DFT results

Compound & Space group & Method & Result \\
\hline
BaCa2ZnS4 & Cmcm & r²SCAN & magnitude of the Ca quadrupole coupling constant 1.30 MHz; highest Ca NQR frequency 0.279 MHz; V$_{zz}$(Zn) -2.35 ×10²¹ V/m²; EFG asymmetry parameter η at the Zn site 0.33; magnitude of the Zn quadrupole coupling constant 6.93 MHz; highest Zn NQR frequency 2.04 MHz \\
In$_{2}$Au$_{3}$Sb & #63 & r²SCAN & formation energy per atom -0.20 eV per atom \\